We ran rev-vdW-DF2 on WCl6* + SiCl3* → WCl5* + SiCl4* on tetragonal WSi2(112) (Si termination) (remark: a lower path, on which other bonds change too, may exist; a much lower path may exist; DFT didn't follow the whole path; further bonds break past the saddle) and found that its W-Cl bond length in the transition state (breaking bond) is 2.41 angstrom, its dTS(Cl-Si), forming bond is 2.81 angstrom, its ν‡ (magnitude of the imaginary frequency, fixed slab) is 160 1/cm, its net Bader charge of the adsorbate at the transition state is -1.60 e and its ZPE correction to Ea,fwd is -0.02 eV.
We ran rev-vdW-DF2 on the W(110) surface reaction step WO2Cl2(s) + SiH3(s) → WO2Cl(s) + SiH3Cl(s), with (s) denoting an adsorbed surface species and found that its W-Cl bond length in the transition state (breaking bond) is 3.03 angstrom, its dTS(Cl-Si), forming bond is 2.19 angstrom, its ν‡ (magnitude of the imaginary frequency, fixed slab) is 20 1/cm, its net Bader charge of the adsorbate at the transition state is -1.96 e and its ZPE correction to Ea,fwd is 0.00 eV.